Simulation summary

We ran r²SCAN on the Ta_Zr-V_O complex in monoclinic ZrO2 (#14) (charge state -3, at the O site coordinated by 3 Zr at 2.05–2.16 Å) (remark: such values missed their lab check, which had only other elements) and found that its initial-state Zr 3d binding-energy shift from the perfect crystal (one atom 2.2 Å from the defect's centre) is -2.00 eV, its initial-state Zr 3d binding-energy shift from the perfect crystal (one atom 2.3 Å from the defect's centre) is -1.44 eV, its initial-state Zr 3d binding-energy shift from the perfect crystal (one atom 3.3 Å from the defect's centre) is -0.89 eV, its initial-state Zr 3d binding-energy shift from the perfect crystal (one atom 3.9 Å from the defect's centre) is -0.68 eV and its initial-state Zr 3d binding-energy shift from the perfect crystal (one atom 4.9 Å from the defect's centre) is -0.58 eV.